DFT results

GeH4 [P212121] / HSE06 hybrid DFT / calculated direct gap E_g^dir: 7.24 eV
Cd2ZnS3 [Imm2] / HSE06 hybrid DFT / calculated direct gap E_g^dir: 2.37 eV
Nd5Pd2O12 [C2/m] / HSE06 hybrid DFT (remark: 4f levels left out) / calculated direct gap E_g^dir: 0.33 eV
K2ZnSi2O6 [C2221] / HSE06 hybrid DFT / calculated direct gap E_g^dir: 5.91 eV